With GGA-PBEsol, we obtain for an isolated sheet of VHf₂S₆ a work function Φ of 5.88 eV.
Calculations on TaCrCu6 in P21/m with GGA-PBE yield a magnetic moment per atom of 0.00 μ_B/atom.
Calculations on ordered In₀.₅Al₀.₅Sb in P3m1 (+1% (0001) biaxial strain) with GGA-PBEsol yield an average volume per atom of 32.3 Å3/atom.
Calculations on ordered SnS₁.₅Se₀.₅ in P3m1 with LDA yield a calculated band gap of 0.46 eV.
With PBE+D3(BJ), we obtain for ordered W₀.₅Mo₀.₅S₁.₅Se₀.₅ in P3m1 (-0.5% (0001) biaxial strain) a strain energy per atom of 0.865 meV/atom and a direction-averaged in-plane stress σip (positive for tension) of -1.404 GPa.
With GGA-PBEsol, we obtain for Si in C2/m (+0.8% (001) biaxial strain) a longest Si bond length in the first coordination shell of 2.418 Å and a perpendicular strain ε⊥ along the (001) normal of -0.523 %.
Calculations on ordered RuPtGe₀.₅Si₁.₅ in Pm with rSCAN (remark: doubtful) yield a density of electronic states g(E) within roughly 0.2 eV on either side of the Fermi level of 0.083 states/eV per atom.
With GGA-PBEsol, we obtain for ordered Mg₀.₅Cd₀.₅Sn₀.₅Ge₀.₅O₃ in R3 (-1% uniaxial deformation along [11̄00]) a calculated smallest direct gap of 1.663 eV.
Calculations on Mg₂HgS₃ in P6₃mc with MACE-MPA-0 (machine-learned potential) yield a bulk elastic modulus of 54 GPa.
With HSEsol, we obtain for Li2MgMn3O8 in R-3m a calculated band gap of 3.32 eV.
With GGA-PBEsol, we obtain for Li₃As in Pm3̄m a density of electronic states g(E) within roughly 0.2 eV on either side of the Fermi level of 0.460 states/eV per atom, a G_Hill of 18.36 GPa, a Young's modulus (Voigt–Reuss–Hill average) of 47.01 GPa, an elastic tensor component C11 of 51.92 GPa, an elastic tensor component C12 of 27.53 GPa and an elastic tensor component C44 of 24.15 GPa.
With GGA-PBE, we obtain for CuAsSe₂ in R3m a heat of formation of -0.02 eV per atom. When CuAsSe2 (phase not stated) is measured, the formation enthalpy is -73.8 kJ/mol (298 K, EMF).